First-principles data

Q: What does PBEsol+SOC give for VNb3 (Fm-3m) (in the unit cell of TiNb3)?
A: The density of states within about 0.2 eV of the Fermi energy is 1.636 states/eV per atom and the average vF is 4.309 10⁵ m/s.

Task: estimate the WC+SOC result for Nb2VMn3 (P4/mmm).
Answer: density of states within about 0.2 eV of the Fermi energy 0.372 states/eV per atom

Q: What does SG4 give for Ca4AuGa (P4/mmm)?
A: The density of states within about 0.2 eV of the Fermi energy is 0.707 states/eV per atom.

Task: estimate the HSE06 result for Ge6SiC (R3m) (ε_[0001] = +0.5%, uniaxial).
Answer: density of states within about 0.2 eV of the Fermi energy 0.056 states/eV per atom, elastic strain energy 0.296 meV atom⁻¹ and uniaxial normal stress (compression negative) 0.962 GPa

Task: estimate the LDA result for PtGa (P63/mmc) (in the unit cell of PtSn).
Answer: density of states within about 0.2 eV of the Fermi energy 0.331 states/eV per atom and average vF 7.926 10⁵ m/s

Q: What does MS2 give for infinite-layer CaCuO2 (+1.6% biaxial strain parallel to (110))?
A: The density of states within about 0.2 eV of the Fermi energy is 0.173 states/eV per atom, the average vF is 6.847 10⁵ m/s, the elastic strain energy is 5.172 meV atom⁻¹ and the average of the two in-plane principal stresses (tension taken as positive) is 4.485 GPa.

Task: estimate the LDA result for VMnSi2 (F-43m).
Answer: density of states within about 0.2 eV of the Fermi energy 0.834 states/eV per atom, average vF 2.890 10⁵ m/s, degree of spin polarisation around EF 20.18 % and largest local spin magnetic moment μ_spin 0.677 μ_B

Task: estimate the r2SCAN result for Zr3Mo (Cmmm) (in the unit cell of Ta3Mo).
Answer: density of states within about 0.2 eV of the Fermi energy 0.967 states/eV per atom

Q: What does HSE06 give for Pd3Cu2Ge (Cmmm) (ε_[010] = -3%, uniaxial)?
A: The density of states within about 0.2 eV of the Fermi energy is 0.198 states/eV per atom, the elastic strain energy is 4.283 meV atom⁻¹ and the uniaxial normal stress (compression negative) is -3.227 GPa.

Task: estimate the r²SCAN+D3(BJ) result for MgY4Zn2Al (R-3m).
Answer: density of states within about 0.2 eV of the Fermi energy 0.857 states/eV per atom

Task: estimate the r2SCAN result for IrRu (Pmmn).
Answer: density of states within about 0.2 eV of the Fermi energy 0.869 states/eV per atom, direction-averaged ωp 9.600 eV and mean ρ0 × λ over crystal directions 4.217 10⁻¹⁶ Ω m²

Q: What does r²SCAN+rVV10+SOC give for PtAu2 (P-3m1)?
A: The density of states within about 0.2 eV of the Fermi energy is 0.405 states/eV per atom and the average vF is 7.973 10⁵ m/s.

Task: estimate the SCAN result for HfPt2Ga (P63/mmc) (+1.5% biaxial strain parallel to (11-20)).
Answer: density of states within about 0.2 eV of the Fermi energy 0.362 states/eV per atom

Task: estimate the r2SCAN result for Ta2V3 (Fmmm) (under 4 GPa pressure).
Answer: density of states within about 0.2 eV of the Fermi energy 1.278 states/eV per atom

Q: What does TASK give for Ge3C (P3m1) (-1.6% biaxial strain parallel to (10-10))?
A: The density of states within about 0.2 eV of the Fermi energy is 0.091 states/eV per atom.

Task: estimate the LDA result for YGa (Cmcm).
Answer: density of states within about 0.2 eV of the Fermi energy 0.868 states/eV per atom and average vF 2.876 10⁵ m/s

Task: estimate the r²SCAN+D3(BJ)-ATM result for L21 TiCu2Al (+2% biaxial strain parallel to (110)).
Answer: density of states within about 0.2 eV of the Fermi energy 0.406 states/eV per atom, average vF 5.216 10⁵ m/s, elastic strain energy 9.563 meV atom⁻¹ and average of the two in-plane principal stresses (tension taken as positive) 5.577 GPa

Q: What does r²SCAN+D3(BJ)-ATM give for WRuAl2 (Ama2) (remark: doubtful)?
A: The density of states within about 0.2 eV of the Fermi energy is 0.513 states/eV per atom.

Task: estimate the HSE06 result for RhCuTe4 (P2/m) (at 8 GPa).
Answer: density of states within about 0.2 eV of the Fermi energy 0.295 states/eV per atom

Task: estimate the rev-vdW-DF2 result for Cu4Ni (C2/m).
Answer: density of states within about 0.2 eV of the Fermi energy 0.420 states/eV per atom

Task: estimate the HSE06 result for Sc2RuPd (P4/mmm).
Answer: density of states within about 0.2 eV of the Fermi energy 0.213 states/eV per atom, Hill shear modulus 70.61 GPa, Young's modulus (Voigt–Reuss–Hill average) 180.6 GPa, single-crystal elastic constant C11 265.2 GPa, single-crystal elastic constant C12 74.52 GPa and single-crystal elastic constant C13 73.94 GPa

Task: estimate the r²SCAN+rVV10 result for SnGeBi2S5 (R3m).
Answer: density of states within about 0.2 eV of the Fermi energy 0.099 states/eV per atom

Task: estimate the HSE06 result for TiTaCr4 (F-43m).
Answer: density of states within about 0.2 eV of the Fermi energy 0.396 states/eV per atom, Hill shear modulus 86.04 GPa, Young's modulus (Voigt–Reuss–Hill average) 232.1 GPa, single-crystal elastic constant C11 341.9 GPa, single-crystal elastic constant C12 211.8 GPa and single-crystal elastic constant C44 103.8 GPa

Q: What does WC give for CaRuPdIn (F-43m)?
A: The density of states within about 0.2 eV of the Fermi energy is 0.658 states/eV per atom and the average vF is 3.946 10⁵ m/s.

Task: estimate the PBEsol result for Sn2CGe (Fmm2).
Answer: density of states within about 0.2 eV of the Fermi energy 0.305 states/eV per atom and average vF 7.591 10⁵ m/s

Task: estimate the PBEsol result for TiGa (Amm2).
Answer: density of states within about 0.2 eV of the Fermi energy 0.956 states/eV per atom and relative total energy (P4/mmm phase taken as zero) 72.24 meV atom⁻¹

Q: What does r²SCAN+rVV10 give for CaNi2Si (Pmmn)?
A: The density of states within about 0.2 eV of the Fermi energy is 0.405 states/eV per atom.

Q: What does PBEsol give for Zr3V2Zn (P4/mmm) (remark: not the ground state; doubtful)?
A: The density of states within about 0.2 eV of the Fermi energy is 1.553 states/eV per atom, the Hill shear modulus is 31.99 GPa, the Young's modulus (Voigt–Reuss–Hill average) is 88.26 GPa, the single-crystal elastic constant C11 is 158.0 GPa, the single-crystal elastic constant C12 is 112.0 GPa and the single-crystal elastic constant C13 is 103.2 GPa.

Q: What does r²SCAN+SOC give for ScHfMo4 (F-43m) (under 2.5 GPa pressure)?
A: The density of states within about 0.2 eV of the Fermi energy is 0.704 states/eV per atom.

Task: estimate the mBEEF result for PbSi2CGe2 (P3m1) (+1% biaxial strain parallel to (11-20)).
Answer: density of states within about 0.2 eV of the Fermi energy 0.041 states/eV per atom, elastic strain energy 1.651 meV atom⁻¹ and average of the two in-plane principal stresses (tension taken as positive) 1.799 GPa

Task: estimate the r²SCAN+D3(BJ) result for TiSnTaS6 (P3m1).
Answer: density of states within about 0.2 eV of the Fermi energy 0.305 states/eV per atom, Hill shear modulus 28.16 GPa, Young's modulus (Voigt–Reuss–Hill average) 69.22 GPa, single-crystal elastic constant C11 156.2 GPa, single-crystal elastic constant C12 37.38 GPa and single-crystal elastic constant C13 10.71 GPa

Q: What does HISS give for BaRu2Sb2 (I4/mmm)?
A: The density of states within about 0.2 eV of the Fermi energy is 0.209 states/eV per atom.